Within r2SCAN, MnGa₂S₄ (No. 121) is found to have an electron effective mass in the ab plane of 0.34 m0 and an electron effective mass along c of 0.42 m0. Within r²SCAN+U, CoPO4 (P21) is found to have a me*[010] of 8.7 m0 and a [101]-direction electron mass of 12 m0.